First-principles data

Within r2SCAN, Li2CuSbS4 (I-42m) is found to have a non-SOC r2SCAN band gap of 1.04 eV. Within r2SCAN, POF (Pna21) is found to have a non-SOC r2SCAN band gap of 3.82 eV. Ca2Ti6O11N2 (Cm) was studied in r2SCAN, where its non-SOC r2SCAN band gap equals 2.07 eV. K2Pt(CO3)2 (C2/m) was studied in r2SCAN, where its non-SOC r2SCAN band gap equals 1.70 eV. Y6Al2SiS14 (P3) was studied in r2SCAN, where its non-SOC r2SCAN band gap equals 2.85 eV. Within r2SCAN, SrCaAt4 (P2/m) is found to have a non-SOC r2SCAN band gap of 3.48 eV. Within r2SCAN, Cs4Na2ScGaF12 (R-3m) is found to have a non-SOC r2SCAN band gap of 7.60 eV. SrMgSn2Se4 (P2/m) was studied in r2SCAN, where its non-SOC r2SCAN band gap equals 0.59 eV. Rb4Sr3UO8 (R-3m) was studied in r2SCAN, where its non-SOC r2SCAN band gap equals 1.14 eV. Sr2SnS4 (Ama2) was studied in r2SCAN, where its non-SOC r2SCAN band gap equals 3.07 eV. LiYP4O12 (C2/c) was studied in r2SCAN, where its non-SOC r2SCAN band gap equals 6.95 eV. Within r2SCAN, C20H24N6NiO4 (P-1) is found to have a non-SOC r2SCAN band gap of 1.70 eV. KAg3Te2 (C2/m) was studied in r2SCAN, where its non-SOC r2SCAN band gap equals 0.56 eV. Within r2SCAN, C9H16N3O5P (P-1) is found to have a non-SOC r2SCAN band gap of 3.42 eV. Rb2BiSbO4 (C2) was studied in r2SCAN, where its non-SOC r2SCAN band gap equals 2.38 eV. Ag2PtBr6 (R-3) was studied in r2SCAN, where its non-SOC r2SCAN band gap equals 1.20 eV. Within r2SCAN, Ag6ClF7 (R3) is found to have a non-SOC r2SCAN band gap of 0.12 eV. Cd3AsCl3 (Pnma) was studied in r2SCAN, where its non-SOC r2SCAN band gap equals 1.98 eV. Cu2SiO3 (Cmc21) was studied in r2SCAN, where its non-SOC r2SCAN band gap equals 1.64 eV. TlAgZnF6 (P-31c) was studied in r2SCAN, where its non-SOC r2SCAN band gap equals 0.85 eV. Within r2SCAN, LaAgO2 (R-3m) is found to have a non-SOC r2SCAN band gap of 3.31 eV. Within r2SCAN, Ga4SnO8 (C2/m) is found to have a non-SOC r2SCAN band gap of 2.90 eV. Ba2ZrTiS6 (R-3m) was studied in r2SCAN, where its non-SOC r2SCAN band gap equals 0.17 eV. Within r2SCAN, Cs2MgBe2Se4 (C2/m) is found to have a non-SOC r2SCAN band gap of 2.97 eV. Within r2SCAN, YPTeSe3 (P-1) is found to have a non-SOC r2SCAN band gap of 0.81 eV. Within r2SCAN, AgSbSBr2 (Cmcm) is found to have a non-SOC r2SCAN band gap of 0.55 eV. Nb2Ir2GeSi (Pm) was studied in r2SCAN, where its non-SOC r2SCAN band gap equals 0.74 eV. Ga3O3N (Pm) was studied in r2SCAN, where its non-SOC r2SCAN band gap equals 1.60 eV. Na5CuO2S (P4/mmm) was studied in r2SCAN, where its non-SOC r2SCAN band gap equals 2.03 eV. Within r2SCAN, Cs2SiOSe2 (C2/m) is found to have a non-SOC r2SCAN band gap of 3.40 eV. Within r2SCAN, MgCdZn2O4 (I-42m) is found to have a non-SOC r2SCAN band gap of 1.33 eV. Within r2SCAN, Li2CeBr6 (P-31c) is found to have a non-SOC r2SCAN band gap of 1.48 eV.